Compound & Space group & Case & Functional & Remark & Result \\
\hline
Hf2NbC3 & P-3m1 & neutral Nb-on-Hf antisite, 24-atom cell, from the pure elements & hybrid DFT (HSE06) & doubtful: it includes the strain energy of another functional's geometry & formation energy 0.83 eV \\
(11$\bar{2}$0)-oriented V$_{2}$CGe surface & No. 160 & 7.4 Å film & DFT (r2SCAN) & - & density of states within about 0.2 eV of the Fermi level 0.599 states/eV per atom; spin polarisation near the Fermi level 23.26 % \\
CsCl-type TiRu & - & manganese on the ruthenium site, 1 in 16 & r²SCAN+rVV10 & doubtful & substitution energy 1.17 eV \\
MgPt5Al2 & I4/mmm & (100) surface, 4.0 Å film & DFT-PBEsol & - & surface energy 1.82 J/m² \\
MnPt4Ni5 & P4/m & (110) surface, 8.4 Å film & hybrid DFT (HSE06) & doubtful: the result may have an error that comes from the set-up or the analysis & largest spin moment on one atom 4.154 μB \\
Sc3NiGa3Si2 & P31m & neutral Ga-on-Si antisite, 27-atom cell, from the pure elements & DFT (r2SCAN) & - & formation energy -0.05 eV \\
FeF$_{3}$ & No. 141 & magnesium on the iron site, 1 in 8 & r²SCAN+rVV10 & doubtful: the moment doesn't fit the electron count, so bands are partly filled on this k-mesh & net spin moment of the cell 4.799 μB; largest spin moment on one atom 4.153 μB \\
WMoCrC3 & P3m1 & - & DFT-PBEsol & - & volume 9.6 Å³ per atom \\
(100)-oriented AgIn$_{8}$ surface & No. 139 & 14.7 Å film & DFT (r2SCAN) & - & work function 4.00 eV \\
(100)-oriented Ti$_{3}$Ag surface & No. 129 & 4.3 Å film & HSE03 & doubtful: it includes the strain energy of another functional's geometry & surface energy 1.83 J/m² \\
Cs$_{2}$Hg$_{3}$Ge$_{2}$S$_{8}$ & No. 2 & - & DFT (r2SCAN) & - & formation energy -0.69 eV per atom \\
La5Pb2O12 & C2/m & - & DFT-PBEsol & - & elastic Debye temperature 328.0 K \\
Ir2Ni5Ga & Fmmm & (110) surface, 10.4 Å film & DFT (r2SCAN) & - & work function 5.16 eV \\
Ba$_{3}$YSb$_{3}$ & No. 15 & - & hybrid DFT (HSE06) & - & theoretical widest gap near the Fermi level 0.762 eV; theoretical gap between filled and empty levels 0.762 eV \\
cubic Laves phase LaRh$_{2}$ & - & - & DFT-PBEsol & doubtful: the average over energy may be far from the value at the Fermi level itself, and can even change the other way & density of states within about 0.4 eV of the Fermi level 0.730 states/eV per atom \\
MoO2 & - & (110) film, about 10 Å thick & optB88-vdW & - & work function 5.46 eV \\
Ca$_{2}$N & - & (11$\bar{2}$0) thin film, about 7 Å thick, with Ba for the outermost Ca & DFT-PBEsol & - & density of states within about 0.2 eV of the Fermi level 0.448 states/eV per atom \\
Ti5NbC2As2 & Amm2 & - & mBEEF & doubtful: it includes the strain energy of another functional's geometry & energy of mixing from Nb3CAs and Ti3CAs in the Cmcm structure -8.678 meV/atom \\
(11$\bar{2}$0)-oriented Ga$_{5}$P$_{2}$Sb$_{3}$ surface & No. 160 & 8.3 Å film & DFT (r2SCAN) & - & surface energy 0.52 J/m² \\
Ti$_{3}$Pd$_{2}$PtIn$_{3}$ & No. 189 & - & DFT (r2SCAN) & - & density of states within about 0.4 eV of the Fermi level 0.459 states/eV per atom; spin polarisation near the Fermi level 23.33 %; shear modulus (Hill average) 52.45 GPa; Young's modulus (Hill average) 139.4 GPa; elastic constant C11 226.6 GPa; elastic constant C12 115.3 GPa \\
TiTa$_{4}$Nb$_{5}$ & No. 123 & - & PET-OMat-S (machine-learned potential) & - & formation energy 0.02 eV per atom \\
CaSnN2 & R-3m & neutral Ca-on-Sn antisite, 28-atom cell & DFT (r2SCAN) & - & net spin moment of the cell 1.925 μB; largest spin moment on one atom 0.165 μB \\
monoclinic Ag4AlInGa2S8 & C2/m & - & SG4 & doubtful: it includes the strain energy of another functional's geometry & formation energy -0.42 eV per atom \\
MoReSe$_{4}$ & No. 59 & - & DFT (LDA) & - & density of states within about 0.4 eV of the Fermi level 0.420 states/eV per atom \\
Ba$_{2}$CuAg$_{3}$O$_{4}$ & No. 12 & - & MACE-MPA-0 (machine-learned potential) & - & formation energy -1.28 eV per atom \\
Mo$_{4}$Co$_{3}$ & No. 65 & neutral cobalt antisite on the molybdenum site (14-fold site), 28-atom cell & DFT (r2SCAN) & - & mean outward shift of the defect site's first shell of neighbours -0.034 Å; largest shift of a host atom 0.056 Å \\
(11$\bar{2}$0)-oriented Mg$_{8}$LaSb$_{6}$ surface & No. 148 & 8.1 Å film & DFT (r2SCAN) & - & density of states within about 0.2 eV of the Fermi level 0.307 states/eV per atom \\
Ni$_{2}$CuAg$_{5}$Al$_{2}$ & No. 6 & - & WC & - & density of states within about 0.4 eV of the Fermi level 0.648 states/eV per atom; spin polarisation near the Fermi level -26.18 %; largest spin moment on one atom 0.359 μB; energy of mixing from NiCu3Al and NiAg3Al in the R3m structure 24.04 meV/atom \\
Sr2InSbO6 & P21/c & neutral Sr-on-Sb antisite, 40-atom cell & DFT-PBEsol & doubtful: the moment doesn't fit the electron count, so bands are partly filled on this k-mesh & net spin moment of the cell 1.777 μB; largest spin moment on one atom 0.299 μB \\
NaN3 & R-3m & (10-10) surface, 10.5 Å film & DFT-PBEsol & - & surface energy 0.42 J/m² \\
(100)-oriented LaPdGe$_{2}$Si surface & No. 107 & 4.4 Å film & HSE12s & - & theoretical band gap 0.00 eV \\
CuAl2-type Ta$_{2}$Ni & - & - & HISS & - & density of states within about 0.4 eV of the Fermi level 0.639 states/eV per atom \\